First-principles data

Ba$_2$FN in R$\bar{3}$m by r2SCAN => conduction-band effective mass 0.57 m_e